DFT results

When Sc solute in orthorhombic RhSi (space group Pnma) (rich limits from the elemental reference phases or the onset of spontaneous vacancy formation, neglecting secondary compound phases) is calculated with optB86b-vdW on r²SCAN geometries (remark: the same calculation in r2SCAN missed its lab check; this route is in doubt), the activation energy for Rh-vacancy-mediated diffusion at equilibrium under Rh-rich conditions, referenced to the most stable site is 7.10 eV and the activation energy for Rh-vacancy-mediated diffusion at equilibrium under Si-rich conditions, referenced to the most stable site is 3.68 eV.